Computed values

Formula; Symmetry; Theory; Remark; Calculated least direct gap [eV]
monoclinic Ca2NdNbO6; Pc; HSE06; 4f levels left out; 5.38
monoclinic ScCrVSe4; Cm; HSE06; -; 1.48